Simulation summary

According to PBEsol + defect scattering theory, a chlorine substitutional on silicon in RhSi (space group P2_13, cubic) (remark: not checked against measurements; only the initial slope, as a whole at.% may add far less; may not be converged with the cell's size) has a dρ_0/dc (c → 0) of 188 μΩ cm per at.%.
According to r2SCAN on r2SCAN+rVV10 geometries, a surface Mo atom (bonded to O and 10 Mo, and to N of the adsorbate; 1.0 Å below the adsorbate-free surface's top heavy atom) beside intact adsorbed BuNH2 on Mo(110), with half a layer of O in threefold hollows (2×1) (coverage 0.89 per nm²) has an initial-state Bader charge of Mo (no core hole) of 0.54 e and a net Bader charge of the core-ionized molybdenum atom, core-hole charge included of 0.10 e.
According to r²SCAN, two H sitting in one O vacancy of amorphous In-Ga-Zn oxide having In:Ga:Zn = 2:1:2 (remark: a learned potential made the glass; not checked against measurements; the RPA puts such levels lower in energy) has a standard deviation of the (+2/0) charge transition level over sites of 0.12 eV and a SD of the (+2/0) CTL over sites, with any downhill hop taken in both charge states of 0.13 eV.
According to ωB97X-D3(BJ), gaseous TiHCl3 (name: trichlorohydridotitanium) has an interatomic distance d(Ti-H) of 1.648 Å, a Ti–Cl distance (center to ligand) of 2.160 Å, a Cl–Ti–Cl angle of 115 ° and a ∠Cl–Ti–H of 103 °.
At the rev-vdW-DF2 with spin-orbit coupling level, a parallel bilayer of WS2 on MoS2 in AbA BcB stacking (sites lettered from the bottom, anions in capitals, strained to a common lattice, doped by two symmetric gates, carriers at 300 K, atoms held fixed) (remark: not checked against measurements) shows a share of the doped holes in layer 1 from the bottom at p_2D = 3×10¹³ cm⁻² of 0.40, a share of the doped holes in layer 2 from the bottom at p_2D = 3×10¹³ cm⁻² of 0.60, a share of the doped holes in layer 1 from the bottom at p_2D = 1×10¹³ cm⁻² of 0.39, a share of the doped holes in layer 2 from the bottom at p_2D = 1×10¹³ cm⁻² of 0.61, a share of the doped holes in layer 1 from the bottom at p_2D = 0.3×10¹³ cm⁻² of 0.38 and a share of the doped holes in layer 2 from the bottom at p_2D = 0.3×10¹³ cm⁻² of 0.62.
At the r2SCAN+rVV10 level, substitutional Cl on the S site in a freestanding puckered SnS monolayer (remark: depends on the cell's size; a carrier spreads over the cell; a lower bound, as the guest's own compounds aren't counted; not checked against measurements) shows a formation energy of the neutral defect under Sn-rich conditions, with μ_Cl referenced to Cl2 gas of -0.36 eV and a formation energy of the neutral defect under S-rich conditions, with μ_Cl referenced to Cl2 gas of 0.41 eV.
At the PBEsol on r2SCAN geometries level, slip on (110) with slip vector [001] in AlRu (space group Pm-3m, cubic) (2% biaxial tensile strain in the plane) (remark: not checked against measurements) shows an unstable stacking energy, atoms relaxed only perpendicular to the fault plane of 1276 mJ/m².
According to r2SCAN+rVV10, atomic Cl adsorbed on chlorinated rutile TiO2(110), with 2.6 terminal Cl and 2.6 bridging Cl per nm² (coverage 0.87 per nm²) (remark: not checked against measurements; depends on the slab's thickness; a bond of the surface opens) has an adsorption energy E_ads (negative = exothermic) of -1.34 eV and an E_ads (vs. ½ Cl2) of -0.03 eV.
According to r²SCAN, a Zn atom (bonded to 4 O; 2.10 Å from the defect) at an O vacancy (charge +2; the missing O was bonded to 1 Ga and 2 Zn; nearest metals Zn at 1.9 Å, Zn at 2.1 Å, Ga at 2.6 Å, Ga at 3.1 Å and Zn at 3.2 Å) in a-In–Ga–Zn–O with cation ratio In:Ga:Zn = 1:1:2 (remark: not checked against measurements; a learned potential made the glass; without the cell's charged background, about 0.2 eV higher per unit of positive charge; with the core hole its sign may differ) has an initial-state zinc 1s core-electron binding energy minus its mean value in the film without defects of 0.41 eV and an initial-state Zn 1s core-level shift (CLS) from the same atom's binding energy in the pristine structure of 0.63 eV.
At the rev-vdW-DF2//r2SCAN+rVV10 level, the reaction Si-H* + Hf(NEtMe)4 → Si-Hf(NEtMe)3* + HNEtMe (ligand exchange on a hydrogen-ended surface) on Si(100)-(2×1), with one H on each dimer atom (1.18 nm² cell) (remark: not checked against measurements; a lower path may exist) shows a ΔE‡_overall, largest rise from any state to a subsequent one, desorption step included of 0.76 eV.
At the PBEsol on rescaled r2SCAN geometries (VASP) level, interstitial C at the intrinsic stacking fault on (111) in Ag (space group Fm-3m) (relative to its lowest site in the bulk) (remark: not checked against measurements) shows a relative energy of the site adjacent to 6 silver atoms at a distance of 0.0 Å from the middle of the fault of -0.206 eV.
At the LDA level, Si-doped polar orthorhombic (Pca2_1) ZrO2 with Si on 6.25% of the cation sites and uncompensated vacancies on 3.12% of the O sites (σ = 0, single SQS configuration, Zr30Si2O62) (remark: not checked against measurements) shows an a lattice parameter of 5.200 Å, a b-axis lattice constant of 4.995 Å and a c-axis lattice parameter of 5.000 Å.
At the r2SCAN+rVV10 level, a single Ir adatom on 4H-SiC(0001), with one H on each top Si atom (remark: this method missed its lab check on metal adatoms; one such structure, met by chance) shows an adsorption energy from the isolated gas-phase atom, surface-incorporated or rearranged configuration of -4.748 eV.
At the HSE06 on r2SCAN geometries level, a Ga atom (neighbours O at 1.84, 1.85, 1.88 and 1.88 Å; nearest metal Ga at 2.97 Å; 4.73 Å from the defect) at an O vacancy (charge +1; the missing O was bonded to 2 Ga and 1 Zn; nearest metals Ga at 1.9 Å, Ga at 2.0 Å, Zn at 2.5 Å, Ga at 3.0 Å and Ga at 3.2 Å) in amorphous Ga-Zn oxide (Ga:Zn = 5:1) (remark: a learned potential made the glass; this form is never the stable one in HSE06) shows a s contribution to the local spin moment in the PAW sphere of 0.003 electrons, a p-electron spin moment of the atom within its PAW sphere of 0.004 electrons and a d-projected spin population within the atomic PAW sphere of 0.001 electrons.
At the rev-vdW-DF2 level, SiH3SiH2SiH2 adsorbed on Si-terminated TaSi2(10-12) (remark: this method missed its lab check; some starts fell apart, so it may be short-lived) shows a formation energy with SiH4(g) and H2(g) as reference states of -1.63 eV.
At the scalar-relativistic LDA level, the Cu + Nb system (two neutral atoms in free space) (lowest state found, head-on (180° c.m. scattering), c.m. energies) (remark: not checked against measurements) shows a closest-approach distance at 1 eV of 1.731 Å, a closest-approach distance at 3 eV of 1.642 Å, a closest-approach distance at 10 eV of 1.471 Å, a closest-approach distance at 30 eV of 1.268 Å, a closest-approach distance at 100 eV of 1.025 Å and a closest-approach distance at 300 eV of 0.807 Å.
At the scalar-relativistic r2SCAN level, the Cr + Hg system (two neutral atoms in free space) (different orbitals for different spins, lowest state found) shows a net number of unpaired electrons at 0.3 Å of 0.00, a net number of unpaired electrons at 0.35 Å of 0.00, a net number of unpaired electrons at 0.4 Å of 0.00, a net number of unpaired electrons at 0.45 Å of 0.00, a net number of unpaired electrons at 0.5 Å of 0.00 and a net number of unpaired electrons at 0.6 Å of 2.
At the rev-vdW-DF2//r2SCAN+rVV10 level, aniline adsorbed on clean TiN(100) surface (supercell area of 1.16 nm²) (remark: not checked against measurements) shows an adsorption energy for molecular (undissociated) adsorption, negative if favorable of -1.16 eV.
At the r²SCAN level, off-center O on Pd's site in PdSi (space group Pnma) shows a relaxation volume V_rel calculated with a supercell of 192 lattice sites of -1.3 Å^3, a separation between the defect atom and its nearest Si neighbour of 1.75 Å, a distance of the O defect atom from the centre of its site of 1.30 Å and a QTAIM charge of the O defect atom of -1.77 e.
According to HSE06 on r2SCAN+rVV10 geometries, wurtzite AlN with Gd on 33.3% of the cation sites ((0001) film at -1% biaxial strain, one quasi-random Al32Gd16N48 cell, lowest unconstrained path found for polarization reversal in 48 formula units) (remark: 4f levels left out) has a calculated E_g (at the transition state) of 3.64 eV.
At the B2GP-PLYP-D3(BJ)//ωB97X-D3(BJ) level, gas-phase negative ion formation via e⁻ + MoF3(NH2) → MoF2(NH2)⁻ + F (remark: not checked against measurements; a ground state's spin is unsure; spin-contaminated) shows a thermodynamic threshold energy at 0 K of 3.83 eV.
According to optB88-vdW//r2SCAN+rVV10, the reaction Mo(NtBu)2(NMe2)2 → Mo(NtBu)2(NMe2)* + NMe2* (Mo(NtBu)2(NMe2)2 = bis(tert-butylimido)bis(dimethylamido)molybdenum) at a full inhibitor layer of bis(dimethylamino)dimethylsilane (bound by SiMe2(NMe2)2 → SiC4H12N* + C2H6N*; 1.3 per nm²), less one molecule per cell, on bare W(110) (1.48 nm² cell) (remark: not checked against measurements; an unconfirmed saddle; the inhibitors move aside, over an unknown barrier) has an energy of the transition state with respect to the separated reactants of -2.99 eV and a transition-state energy difference between the inhibited and uninhibited surfaces (inhibited − uninhibited, each at its best site) of 1.81 eV.
According to r2SCAN with half a core hole, an O atom (neighbours Ga at 1.90 Å (which has 4 O), Zn at 1.99 Å (4 O), Zn at 2.02 Å (4 O), Zn at 2.10 Å (5 O)) in a-In–Ga–Zn–O with cation ratio In:Ga:Zn = 1:3:6 (quenched sample no. 4, free of defects, convolved with a 1 eV broadening function, energies calibrated on the observed peak of ZnO) (remark: not checked against measurements; a learned potential made the glass) has an O K-edge absorption intensity at the top of peak 1 of 2 (as a cross section) of 1.13 Mb and an O K-edge XAS peak cross-section (peak 2 of 2) of 1.09 Mb.
According to detailed balance with unit sticking on optB88-vdW//rev-vdW-DF2, MeCpH adsorbed on Ir(211) (MeCpH: 1-methylcyclopentadiene) (remark: the same calculation in rev-vdW-DF2 missed its lab check on binding energies) has a log10(k_d/s⁻¹) for desorption at 200 °C of -15.5, a log10(k_d/s⁻¹) for desorption at 300 °C of -9.6 and a log10(k_d/s⁻¹) for desorption at 400 °C of -5.4.
According to r²SCAN, an extra Cl atom in amorphous Ta36Si14N50 (in one cell, at the most stable site, with nearby atoms Ta 2.49, Si 2.63, N 2.67, N 2.73, N 2.74, N 2.78, Ta 2.79, N 2.83, N 2.84, Ta 2.84 Å away, without zero-point energy) (remark: not checked against measurements; the glass itself settled at a site, which makes this unsure; a learned potential made the glass) has an incorporation energy per atom at the most stable site (Cl2 gas reference) of -0.30 eV.
At the HSE06 on r2SCAN geometries level, an O atom (bonded to 3 Ga; 3.80 Å from the defect) at interstitial H (charge +1; as a hydroxyl; nearest metals Zn at 2.5 Å, Zn at 2.5 Å, In at 2.6 Å, Zn at 2.7 Å and Ga at 3.1 Å) in amorphous InGaZnO4 (remark: such values missed their lab check; a learned potential made the glass; includes a lasting rearrangement of the glass) shows a ¹⁷O quadrupolar coupling constant C_Q of 3.92 MHz.
At the r2SCAN-D4//PBE0-D3(BJ) level, the gas-phase reaction PCl3 + HF → PFCl2 + HCl (remark: not checked against measurements; the barrier from the reactants' complex may be much higher) shows a ΔH^‡ at 298 K for one step, referenced to isolated reactants of 120.3 kJ mol⁻¹.
According to ωB97M-V//ωB97X-D3(BJ), the protonolysis reaction SiF4(g) + HCl(g) → SiClF3(g) + HF(g) has a ΔH_rxn at 298 K of 55.0 kJ mol⁻¹, a reaction Gibbs free energy (T = 100 °C, p = 1 bar) of 51.1 kJ mol⁻¹, a reaction Gibbs free energy (T = 200 °C, p = 1 bar) of 50.0 kJ mol⁻¹, a reaction Gibbs free energy (T = 300 °C, p = 1 bar) of 48.8 kJ mol⁻¹ and a reaction Gibbs free energy (T = 400 °C, p = 1 bar) of 47.5 kJ mol⁻¹.
According to ωB97X-D3(BJ), gaseous SnF4(OH2)⁻ (doublet, in loosely held pieces, anion of: aquatetrafluorotin) has a Sn Hirshfeld charge of 0.52 e, a Hirshfeld q_min(F) of -0.37 e, a maximum Hirshfeld partial charge among the F atoms of -0.32 e, an integrated spin density on the Sn atom (Hirshfeld partitioning) of 0.61, a lowest Hirshfeld spin population among the fluorine atoms of 0.04 and a highest F Hirshfeld spin population of 0.15.
At the PBEsol on rescaled r2SCAN geometries level, phosphorus trapped by the silicon vacancy in NiSi (space group Pnma, orthorhombic) (remark: not checked against measurements) shows a log₁₀ c_v for 50% P trapping at 100 °C (c_v in vacancies per host atom) of -61.6, a log₁₀ c_v for 50% P trapping at 400 °C (c_v in vacancies per host atom) of -34.3 and a log₁₀ c_v for 50% P trapping at 800 °C (c_v in vacancies per host atom) of -21.7.
At the r2SCAN + T-matrix and Boltzmann transport level, Pd on C's site in C (space group Fd-3m) (charge +1, 1 unpaired electron, no free-carrier scattering) (remark: this method missed its lab check on dopants that give free carriers; leaves out scattering by the defect's spin or reorientation; rough, as its spin state depends on the k-points) shows a lattice heat conductivity for 1 × 10¹⁷ defects per cubic centimetre at 300 K of 2310 W/(m·K), a κ_L at 300 K with 1 × 10¹⁸ defects/cm³ of 2120 W/(m·K), a phononic thermal conductivity at 300 K with 1 × 10¹⁹ defects per cubic centimetre of 1350 W/(m·K) and a phononic thermal conductivity at 300 K with 1 × 10²⁰ defects per cubic centimeter of 404 W/(m·K).
According to ωB97M-V//r2SCAN+rVV10 with a CCSD(T) cluster correction, the etch step (*O)Si(OH)3 + H2O(g) + H2O(g) → *OH + H2O(g) + Si(OH)4(g) (H2O breaking the last Si-O back bond, with a second H2O as the proton's relay; once the site has reacted with 2 H2O) on α-cristobalite SiO2(101) with 4.9 single silanols per nm² (1.63 nm² cell) (remark: r2SCAN+rVV10 missed its lab check on barriers; a higher saddle may lie on the way; the saddle covers only a later part of the step) has an intrinsic activation energy (relative to the adsorbed reactant) of 2.59 eV and an E_TS − E_separated reactants of 1.24 eV.